Calculated properties

Calculations on SiH4 adsorbed on fluorinated α-Al2O3(0001), with 5.1 terminal F and 5.1 bridging F per nm² (coverage 0.73 per nm², intact) with r2SCAN+rVV10 yield a minimum non-bonding separation of adsorbate H from surface Al of 2.72 angstrom and a largest Δr(Si–H) upon adsorption of 0.014 angstrom.